crystal, case, method, remark, Fermi level above the conduction band edge (undoped host with as many electrons in rigid bands) [eV], density of states at the Fermi level (undoped host with as many electrons in rigid bands) [per eV per cm³]
CdTe (F-43m) with Br replacing 3.12% of the Te atoms (4.5×10²⁰ cm⁻³), "neutral dopants in a periodic supercell, lattice constants fixed at the undoped r2SCAN+rVV10 values, without SOC", HSE06 on r²SCAN geometries, not checked against measurements, 1.035, 1.6e+21